{"compound": "orthorhombic Ti11B18C2", "space_group": "Immm", "method": "DFT-r2SCAN", "volume [Å³ per atom]": 8.6}
{"compound": "orthorhombic Sb", "space_group": "Cmce", "method": "r2SCAN+D4", "net moment [μB per atom]": 0.00}
{"compound": "Ti3B2", "space_group": "C2/m", "method": "DFT-r2SCAN", "volume [Å³ per atom]": 12.0}
{"compound": "orthorhombic ZrF4", "space_group": "Cmme", "measured": "ZrF4 (C2/c): formation enthalpy -1912.5 kJ/mol, or -3.9643 eV/atom (298 K)", "method": "r2SCAN+rVV10", "energy of formation [eV per atom]": -3.98}
{"compound": "monoclinic CrMo4O15", "space_group": "Cm", "method": "r2SCAN+rVV10", "net moment [μB per atom]": 0.00}
{"compound": "HgCd4S5", "space_group": "I-4", "method": "r2SCAN+rVV10", "computed band gap [eV]": 1.14}
{"compound": "MnFeCo", "space_group": "P-3m1", "system": "(01-11) surface", "method": "DFT-r2SCAN", "work function [eV]": 3.80}
{"compound": "trigonal MoCuGeP3", "space_group": "P3m1", "method": "r2SCAN+rVV10", "density [g/cm³]": 5.29, "energy above competing phases [meV/atom]": 78, "cohesive energy [eV/atom]": 4.40, "states at Fermi level [per eV per atom]": 0.17}
{"compound": "trigonal Sc2MnNi2Ga (01-13)", "space_group": "P-3m1", "method": "DFT-r2SCAN", "surface energy [J/m²]": 1.76}
{"compound": "tetragonal CuAl2B2", "space_group": "P4/mbm", "method": "DFT-PBEsol", "computed band gap [eV]": 0.00}
{"compound": "Sb3Te7", "space_group": "C2", "method": "r2SCAN+rVV10", "volume [Å³ per atom]": 33.0}
{"compound": "La2FeS4", "space_group": "I-42d", "measured": "La2FeS4 (monoclinic superstructure): density 4.98 g/cm³ (X-ray density, X-ray diffraction)", "method": "r2SCAN+rVV10", "density [g/cm³]": 4.77, "energy above competing phases [meV/atom]": 167, "cohesive energy [eV/atom]": 5.47}
{"compound": "tetragonal MnFe3PtB4 (113)", "space_group": "P42mc", "method": "DFT-r2SCAN", "surface energy [J/m²]": 2.09}
{"compound": "orthorhombic ScSbSe2", "space_group": "Pnma", "system": "no spin", "method": "r2SCAN+rVV10", "volume [Å³ per atom]": 28.1}
{"compound": "orthorhombic AgCu2AsS4", "space_group": "Pmn21", "method": "r2SCAN+rVV10", "energy of formation [eV per atom]": -0.24}
{"compound": "Cs2KZrSF5", "space_group": "I4mm", "method": "DFT-r2SCAN", "energy of formation [eV per atom]": -3.16}